First-principles data

gas-phase dissociative electron attachment e⁻ + SbMe2(SMe) → SbMe(SMe)⁻ + CH3
functional: r²SCAN-D4//ωB97X-D3(BJ)
remark: not checked against measurements
thermochemical threshold at 0 K: 0.96 eV

gas-phase dipolar dissociation e⁻ + CaCl → Ca⁺ + Cl⁻ + e⁻
functional: CCSD(T)//ωB97X-D3(BJ)
remark: not checked against measurements
thermochemical threshold at 0 K: 6.68 eV

the gas-phase dissociative ionization e⁻ + Ru(EtCp)Et(CO) → Ru(EtCp)(CO) + C2H5⁺ + 2 e⁻
functional: r²SCAN-D4//ωB97X-D3(BJ)
remark: not checked against measurements
thermochemical threshold at 0 K: 11.11 eV

gas-phase dissociative electron attachment e⁻ + HfCp(NH2)3 → Hf(NH2)3 + Cp⁻
functional: r²SCAN-D4//ωB97X-D3(BJ)
remark: not checked against measurements
thermochemical threshold at 0 K: 2.42 eV

electron-induced dipolar dissociation of gaseous TiF2(NH3) into F⁻ and TiF(NH3)⁺
functional: B2GP-PLYP-D3(BJ)//ωB97X-D3(BJ)
remark: not checked against measurements
thermochemical threshold at 0 K: 9.07 eV

O⁻ production by DEA to gas-phase CoO2 with CoO as the neutral fragment
functional: CCSD(T)//ωB97X-D3(BJ)
remark: not checked against measurements; a ground state's spin is unsure
thermochemical threshold at 0 K: 1.89 eV

gas-phase dissociative ionization e⁻ + Mo(EtCp)(CO)2(NO) → Mo(CO)2(NO) + EtCp⁺ + 2 e⁻
functional: r²SCAN-D4//ωB97X-D3(BJ)
remark: not checked against measurements; the double hybrid and the other functionals disagree; a ground state's spin is unsure
thermochemical threshold at 0 K: 12.55 eV

the gas-phase dissociative electron attachment e⁻ + CoCp(CO) → Co(CO) + Cp⁻
functional: PBE0-D3(BJ)//ωB97X-D3(BJ)
remark: not checked against measurements
thermochemical threshold at 0 K: 2.11 eV

gas-phase dissociative ionization e⁻ + nBuSH → CH3CH2CH2CH2S⁺ (rearranged) + H + 2 e⁻, parent molecule: 1-butanethiol
functional: B2GP-PLYP-D3(BJ)//ωB97X-D3(BJ)
remark: not checked against measurements
thermochemical threshold at 0 K: 9.74 eV

electron-induced dipolar dissociation of gaseous AuCl2 into Cl⁻ and AuCl⁺
functional: PBE0-D3(BJ)//ωB97X-D3(BJ)
remark: not checked against measurements
thermochemical threshold at 0 K: 9.40 eV

gas-phase dissociative ionization e⁻ + Zr(MeCp) → Zr + MeCp⁺ + 2 e⁻
functional: PBE0-D3(BJ)//ωB97X-D3(BJ)
remark: not checked against measurements; a ground state's spin is unsure; an atom's spin-orbit lowering may be too small
thermochemical threshold at 0 K: 12.25 eV

dissociative attachment (e + Sn(OH) → OH⁻ + Sn, gas phase)
functional: B2GP-PLYP-D3(BJ)//ωB97X-D3(BJ)
remark: not checked against measurements; an atom's spin-orbit lowering may be too small
thermochemical threshold at 0 K: 1.99 eV